La3Y13O24 (C2), at 600 kelvin by r2SCAN meta-GGA -> wavenumber below which modes carry 50% of the heat in a polycrystal with 100 nm grains 63 cm^-1, wavenumber below which modes carry 90% of the heat in a polycrystal with 100 nm grains 144 cm^-1
AgAlS2 (silver thioaluminate) (Pna21) by r2SCAN meta-GGA -> Kurtz–Perry effective second-harmonic generation coefficient d_KP 2.09 pm/V, largest nonlinear optical coefficient d with fundamental and second harmonic polarised in the same direction 4.59 pm/V, Miller's ratio 0.028 pm/V
MgBeS2 (Cm) by r2SCAN meta-GGA -> specific heat at constant volume at 298 K 0.833 J/(g K)
ZnGaAlTe4 (I-4) by r2SCAN+rVV10 -> rms displacement of Te along c at 298 K 0.107 angstrom, 298 K rms displacement ⟨u_⊥c²⟩^(1/2) of tellurium atoms 0.109 angstrom